Computed values

Task: estimate the PBEsol ΔSCF on r2SCAN+rVV10 geometries result for a C atom (bonded to 3 H and Al; C-Al 1.99 Å) of intact adsorbed AlMe3 on bare (-111) surface of monoclinic HfO<sub>2</sub> (areal coverage of 0.76 per square nanometer) (remark: its lab check passed, but had no case like this).
Answer: core-level C 1s binding energy (from the vacuum level of the adsorbate-free surface, calibrated to one measured line) 288.34 eV